{"formula": "low-density amorphous InGaZnO4 (5.53 g/cm³)", "case": "O atom (bonded to 2 In and 1 Ga at 1.83 to 2.13 Å), defect-free, quenched sample 4", "xc": "HSE06 on r²SCAN geometries", "remark": "such values missed their lab check; a learned potential made the glass", "¹⁷O quadrupole coupling constant (C_Q) [MHz]": 6.09}